Formula  Space group  Case  Theory  Remark  Result  lab value
In3AlGa2P3Sb3  P31m, #157  -  PBEsol  -  B_0 58 GPa  -
enstatite (MgSiO3)  -  shear strain of +3% between the [010] and [001] directions  DSH  -  theoretical smallest valence-to-conduction band gap at the same k-point 8.795 eV  unstrained MgSiO3 (enstatite, Pbca): band gap = 8.8 eV (300 K, normal-incidence specular reflectance)
TiMnO4  P21/c  -2% biaxial strain in the (001) plane  r2SCAN  -  directionally averaged hole effective mass (harmonic mean) 1.845 mₑ; maximum local spin moment 2.728 Bohr magnetons; elastic strain energy 11.45 meV per atom; mean biaxial stress (tension positive) -9.169 GPa  -
Ag2CdGeS3Te  Pm, #6  -  vdW-DF2  doubtful: it includes the strain energy of another functional's geometry  configurational energy (Cm ordering taken as zero) -1.704 meV per atom  -
Zn2Co2CuO5  Amm2  -  PET-OMat-S (machine-learned potential)  without LO-TO splitting  ω_max(Γ) 726 cm⁻¹  -
Sr2RuAlS6  Fm-3m  -  PBEsol  -  R(589 nm) 32.43 %; refractive index n (λ = 589 nm) 2.619; extinction coefficient at 589 nm 1.552; refractive index n (λ = 193 nm) 1.867; extinction coefficient at 193 nm 1.649  -
SrBi2PbO6  R3, #146  using the SrBi2TiO6 cell parameters  r2SCAN  -  R(589 nm) 20.85 %; refractive index n (λ = 589 nm) 2.680; extinction coefficient at 589 nm 0.000; refractive index n (λ = 193 nm) 2.092; extinction coefficient at 193 nm 1.623  -
Pd2AuBi4  R-3m  at 1 GPa  PBEsol  -  electronic density of states near the Fermi level (within about 0.2 eV) 0.387 states/eV per atom  -
NbW4CrN6  P-6m2, #187  opposite spins on successive (0001) layers  r2SCAN  doubtful: the cells may be in different spin or electronic states, so their differences needn't come from the stated change  total energy with respect to the ferromagnetically initialized calculation -4.71 meV per Cr atom  -
CoPb8  P-62m, #189  -  PBEsol+DMFT  -  maximum dynamically screened moment of a d shell in the paramagnetic state 0.496 Bohr magnetons; max. instantaneous d moment 1.443 Bohr magnetons; mass enhancement factor 1.337  -
Y2O3  Pbcn, #60  -  PBEsol  -  relative total energy (Ia-3 phase taken as zero) 64.57 meV per atom  -
Na2Li2TiS2O2  C2/m, #12  -  HSE06  -  E_form -1.7 eV per atom  -
FeMoO4Cl  P4/nmm  -  r²SCAN+rVV10  -  magnetic moment per atom 0.0 μB per atom  -
YCu7O12  Im-3, #204  -  PBEsol  -  average volume per atom 9 Å^3/atom  -
YGa3  Pm-3m, #221  -3% biaxial strain in (001), no Poisson relaxation  r2SCAN  -  lowest zone-center optical phonon frequency (negative if imaginary) 92.20 cm⁻¹  -
CoIrAgCu  Pmm2  -  r2SCAN  -  E_form 0.3 eV per atom  -